hexagonal Si$_2$Ti (#180), brittle cleavage parallel to the (0001) crystallographic plane, C40 structure, cleaved between layers 2.19 Å apart, both surfaces terminated by Ti and Si | r²SCAN | unrelaxed E$_{sep}$ (opening δ = 1.05 Å): 2.589 J/m² | unrelaxed E$_{sep}$ (opening δ = 1.4 Å): 3.112 J/m² | unrelaxed E$_{sep}$ (opening δ = 1.9 Å): 3.509 J/m² | unrelaxed E$_{sep}$ (opening δ = 2.6 Å): 3.696 J/m² | unrelaxed E$_{sep}$ (opening δ = 3.6 Å): 3.782 J/m² | energy per unit area to pull the two halves far apart without relaxation: 3.809 J/m²
tetragonal Al$_3$V (#139), brittle cleavage parallel to the (110) crystallographic plane, D0₂₂, cut across a 1.32 Å interlayer gap, one half ending in Al, the other in V and Al | r²SCAN (remark: r2SCAN probably overstates the clean faces' magnetism) | unrelaxed E$_{sep}$ (opening δ = 0.15 Å): 0.129 J/m² | unrelaxed E$_{sep}$ (opening δ = 0.3 Å): 0.445 J/m² | unrelaxed E$_{sep}$ (opening δ = 0.45 Å): 0.864 J/m² | unrelaxed E$_{sep}$ (opening δ = 0.6 Å): 1.307 J/m² | unrelaxed E$_{sep}$ (opening δ = 0.8 Å): 1.837 J/m² | unrelaxed E$_{sep}$ (opening δ = 1.05 Å): 2.404 J/m²
Rh (Fm-3m), cleavage through a sheet of Hf on Rh sites in the (111) plane, 4.0 Hf per nm² or 1 per 4 primitive cells of the plane, neutral cell, cut between atomic planes 2.19 Å apart | r²SCAN (remark: r2SCAN probably overstates the clean faces' magnetism) | unrelaxed E$_{sep}$ (opening δ = 2.2 Å): 4.335 J/m² | energy per unit area to pull the two halves far apart without relaxation: 4.706 J/m²
hexagonal Ti (#194), brittle cleavage parallel to the (10$\bar{1}$1) crystallographic plane, cleaved between atomic layers spaced 1.86 Å apart | r²SCAN (remark: in r2SCAN the structure is unstable, or nearly so, even before it's strained; r2SCAN probably overstates the clean faces' magnetism) | unrelaxed E$_{sep}$ (opening δ = 0.15 Å): 0.080 J/m² | unrelaxed E$_{sep}$ (opening δ = 0.3 Å): 0.276 J/m² | unrelaxed E$_{sep}$ (opening δ = 0.45 Å): 0.505 J/m² | unrelaxed E$_{sep}$ (opening δ = 0.6 Å): 0.734 J/m² | unrelaxed E$_{sep}$ (opening δ = 0.8 Å): 1.082 J/m² | unrelaxed E$_{sep}$ (opening δ = 1.05 Å): 1.553 J/m²
cubic Cu (#225), (111) cleavage with Bi replacing Cu atoms at the fracture plane, 18.09 Bi atoms/nm² (1 per primitive in-plane cell), charge-neutral supercell, cleaved between atomic layers 2.06 Å apart | r²SCAN (remark: the guests by themselves already part the crystal) | unrelaxed E$_{sep}$ (opening δ = 2.2 Å): 0.795 J/m² | energy per unit area to pull the two halves far apart without relaxation: 0.958 J/m²